Simulation summary

reaction of 5 Ti(N(CH₃)₂)4 with 3 SiH₃CH₃, both gaseous, to give solid Ti₅Si₃ plus 20 CH₃NCH₂, 13 H₂ and 3 CH₄ in the gas phase | RPBE//rev-vdW-DF2 (remark: this method missed its lab check, putting depositions too far uphill) | ΔE_el for the reaction 20.72 eV | free energy of reaction, ΔG_r, at 200 °C and a partial pressure of 1 bar for each gas -0.83 eV | free energy of reaction, ΔG_r, at 300 °C and a partial pressure of 1 bar for each gas -4.62 eV | free energy of reaction, ΔG_r, at 400 °C and a partial pressure of 1 bar for each gas -8.44 eV
deposition of Ni(s) from NiCl₂(g) and 1/2 N₂H₄(g), releasing 1/2 N₂(g) and 2 HCl(g) | rev-vdW-DF2 (remark: this method missed its lab check, putting depositions too far uphill) | ΔE_el for the reaction -1.53 eV | free energy of reaction, ΔG_r, at 200 °C and a partial pressure of 1 bar for each gas -2.23 eV | free energy of reaction, ΔG_r, at 300 °C and a partial pressure of 1 bar for each gas -2.33 eV | free energy of reaction, ΔG_r, at 400 °C and a partial pressure of 1 bar for each gas -2.43 eV
the reaction Mo(CH2CHCH2)Cp(CO)2(g) + 14/3 O3(g) → Mo(s) + 6 CO2(g) + 4 CO(g) + 5 H2(g) | rev-vdW-DF2 (remark: this method missed its lab check, putting depositions too far uphill) | ΔE_el for the reaction -29.67 eV | free energy of reaction, ΔG_r, at 200 °C and a partial pressure of 1 bar for each gas -36.52 eV | free energy of reaction, ΔG_r, at 300 °C and a partial pressure of 1 bar for each gas -37.77 eV | free energy of reaction, ΔG_r, at 400 °C and a partial pressure of 1 bar for each gas -39.01 eV
the reaction WBr5(g) + 5 SiH(CH3)3(g) → W(s) + 5 SiBr(CH3)3(g) + 5/2 H2(g) | optB88-vdW//rev-vdW-DF2 (remark: this method missed its lab check, putting depositions too far uphill) | ΔE_el for the reaction -3.81 eV | free energy of reaction, ΔG_r, at 200 °C and a partial pressure of 1 bar for each gas -4.50 eV | free energy of reaction, ΔG_r, at 300 °C and a partial pressure of 1 bar for each gas -4.62 eV | free energy of reaction, ΔG_r, at 400 °C and a partial pressure of 1 bar for each gas -4.76 eV